Simulation summary

[hybrid DFT (HSE06)] chalcopyrite AlCuSe2, point defect In(Al), 1/8 substitution: computed largest spacing between adjacent energy levels near the Fermi level = 2.024 eV, computed HOMO-LUMO gap = 2.024 eV; vs measured: undoped AlCuSe2 (I-42d): band gap = 2.72 eV (298 K, direct)
[r2SCAN+D3(BJ)-ATM] Cu2ZnSiSe3Te [Cm], neutral Zn-on-Si antisite, 32-atom cell: computed largest spacing between adjacent energy levels near the Fermi level = 0.654 eV, computed HOMO-LUMO gap = 0.000 eV
[DFT (PBEsol)] ordered Ge1.5Si2.5C3 [No. 8], neutral point defect Si(Ge) (next to 2 C), supercell size: 42 atoms: D(E) averaged from about 0.4 eV below to about 0.4 eV above EF = 0.127 states/eV per atom
[WC] Al2CoHf, (001) film, ≈13-Å-thick layer with the outermost Al substituted by Sn, indices in the ordered crystal's lattice basis: D(E) averaged from about 0.2 eV below to about 0.2 eV above EF = 0.709 states/eV per atom
[DFT (r2SCAN)] AlZnY2 [No. 225]: ΔHf = -0.45 eV atom⁻¹
[MVS] Ti2CoSi2(1 0 0) [No. 127], d_slab = 11.8 Å: D(E) averaged from about 0.2 eV below to about 0.2 eV above EF = 0.483 states/eV per atom
[DFT (r2SCAN)] GaZn2Au(1 1 0) [No. 123], d_slab = 7.4 Å: surface formation energy = 0.48 J m-2
[PET-OMat-S (machine-learned potential)] Cd3BeMg2Te6 [No. 156], neutral point defect Te(Be), 48 atoms per supercell, pure elements as reference: ΔEf = 0.98 eV
[HSE03] Cd3MgS2Se2(11-20) [No. 160], d_slab = 10.5 Å: CBM depth below vacuum = 3.93 eV
[rVV10] Ni2NbTe2Se [No. 2]: D(E) averaged from about 0.4 eV below to about 0.4 eV above EF = 0.646 states/eV per atom
[DFT (PBEsol)] GaInAg2Y4 [No. 166], neutral point defect V(Y) (14-fold site), supercell size: 32 atoms: D(E) averaged from about 0.4 eV below to about 0.4 eV above EF = 0.726 states/eV per atom
[r2SCAN+SOC] Sc3Au2Ga4 [C2/m]: D(E) averaged from about 0.2 eV below to about 0.2 eV above EF = 0.459 states/eV per atom